Simulation summary

- Pb6UO12 [R3]: r²SCAN mass density 9.32 g/cm³, formation energy ΔEcp relative to the most competing phases 79 meV per atom, cohesion energy 4.47 eV atom⁻¹